First-principles data

formula & space group & system & method & volume [Å³ per atom] \\
\hline
MoTaTiSi6 & P2 & - & r2SCAN & 13.9 \\
TiZr & Pm-3m & - & PBE & 20.0 \\
CaCuP & P63/mmc & +3% uniaxial strain along [0001] & PET-OMAD-S (machine-learned potential) & 18.2 \\
Pb2GeTe3 & P3m1 & - & PBE & 33.4 \\
MgSrS2 & R-3m & +1% uniaxial strain parallel to [11-20] & LAK & 22.7 \\
Mo2SrBaO6 & P4/mmm & -1.2% equibiaxial strain in (001) & PBEsol & 12.5 \\
TiHfPbSrO6 & Pmm2 & -2.4% uniaxial strain parallel to [100] & PET-MAD-S 1.6 (machine-learned potential) & 13.2 \\
InPdAg2Au & R3m & - & SevenNet-l3i5 (machine-learned potential) & 18.5 \\